ωB97M-V//ωB97X-D3(BJ) gives the gas-phase reaction HfCpCl3 + SiH(OSiH3)3 → Hf(Si(OSiH3)3)CpCl2 + HCl (second reactant: a molecular model of a hydride; surface modeled: silica) (remark: not checked against measurements; another of the model's groups binds in the highest saddle, which may lie too low) an enthalpy of the singlet transition state relative to the separated reactants at 298 K of 202.4 kJ/mol. rev-vdW-DF2 gives adsorbed CH3OH on Al/Co-terminated CoAl(110) (remark: this method missed its lab check) a ΔE_ads (negative for stable adsorption) of -0.62 eV and a formation energy E_f with respect to gaseous CH4, H2O and H2 of 0.56 eV. harmonic transition-state theory on r²SCAN+rVV10//rev-vdW-DF2 predicts that the conversion of adsorbed TaF5 and adsorbed SiI3 into adsorbed TaF4 and adsorbed SiFI3 on Si-terminated TaSi2(10-12) (remark: the same calculation in rev-vdW-DF2 missed its lab check on barriers; further bonds break past the saddle) has a log10 of the forward rate coefficient in s⁻¹ per surface site at 200 °C, for unit coverages of the reactants of 5.8, a log10 of the forward rate coefficient in s⁻¹ per surface site at 300 °C, for unit coverages of the reactants of 7.0, a log10 of the forward rate coefficient in s⁻¹ per surface site at 400 °C, for unit coverages of the reactants of 7.8 and a log10 of the reverse reaction rate per site in s⁻¹ at unit coverages and 300 °C of 11.9. optB88-vdW//rev-vdW-DF2 predicts that F transfer from adsorbed SiH2F2 to the Mo/Si-terminated tetragonal MoSi2(110) surface to give SiH2F* and F* (remark: not checked against measurements) has a reaction energy with each species adsorbed separately of 0.35 eV. HSE06-D3(BJ)//r²SCAN+rVV10 gives the reaction Hf* + 4 F* + HCOOH(g) → Hf vacancy + HfF3(HCOO)(g) + HF(g) at a top Hf atom (originally bonded to already come out onto the surface, 6.3 Å from its site, and has 6 F) on fluorinated (-111) facet of m-HfO2 carrying 18.3 F per square nanometre (on a reconstructed surface, cell area 1.31 nm²) (remark: r2SCAN+rVV10 missed its lab check on which materials etch; the surface has many rebuilt forms, and lower ones may exist; the surface is metastable, as it has a lower form) an overall reaction energy, normalised to the number of atoms removed of 2.84 eV. PBE0-D3(BJ)//ωB97X-D3(BJ) gives dissociative ionization of gas-phase MnI(CO)3 by electron impact to give Mn(CO)3⁺ + I + 2e⁻ (remark: not checked against measurements; a ground state's spin is unsure) a thermochemical reaction threshold ΔE(0 K) of 9.40 eV. r²SCAN+rVV10//rev-vdW-DF2 gives C2 adsorbed on Rh(111) (remark: the same calculation in rev-vdW-DF2 missed its lab check; the slab's lower magnetic state isn't used) an E_f (vs. CH4(g), H2(g)) of 3.70 eV. PBE0-D3(BJ)//ωB97X-D3(BJ) gives the gas-phase dissociation AlH2(OiPr) → AlH(OiPr) + H (remark: not checked against measurements) a 0 K bond dissociation energy of 3.37 eV. r²SCAN ΔSCF on r²SCAN+rVV10 geometries predicts that an I atom (bonded to 3 Mo of the surface) of reacted HI (split into I (on Mo) and H (on Mo)) on clean Mo(110) surface (θ = 0.89 nm⁻²) (remark: its lab check passed, but had no case like this; other products may be lower) has an I 3d5/2 binding energy (referenced to the Fermi level, calibrated to one measured line) of 620.17 eV. r²SCAN+rVV10 gives orthorhombic antipolar HfO2 (space group No. 61, Pbca) containing titanium on 6.25% of its cation sites (ε_xx = ε_yy = -3% referred to the polar phase's (001) plane, this phase's own lowest-energy orientation, one SQS realization, Hf30Ti2O64) (remark: not checked against measurements) a smallest of the three pseudocubic lattice parameters of 4.849 Å, a middle pseudocubic lattice parameter of 5.065 Å and a longest pseudocubic lattice parameter of 5.243 Å. harmonic transition-state theory on RPBE//rev-vdW-DF2 gives the reaction Pt(MeCp)(CH3)3* → Pt(CH3)3* + (MeCp)* on Si-terminated PtSi(011) (axes b < a < c) (remark: further bonds break past the saddle) a log10 of the forward rate constant in s⁻¹ at 200 °C of 2.8, a log10 of the forward rate constant in s⁻¹ at 300 °C of 4.4, a log10 of the forward rate constant in s⁻¹ at 400 °C of 5.5, a log10 of the reverse reaction rate per site in s⁻¹ at unit coverages and 300 °C of -9.4 and a common logarithm of the reaction probability per molecule striking the surface from the gas at 300 °C of -15.0. HSE06 on r²SCAN+rVV10 geometries gives a free-standing Hf0.5Zr0.5O2 slab (parent phase: monoclinic P21/c, orientation: (111), cation layers: 3) (ordered in alternate Hf and Zr planes, lattice relaxed in the film plane, areas from the initial cut, zero adsorbate coverage) (remark: not checked against measurements) a surface energy (mean of both faces) of 1.17 J/m^2, an energy measured from that of the bulk P21/c monoclinic structure of 597.8 meV per cation and a magnitude of the vacuum-level offset between the two faces of 0.01 eV.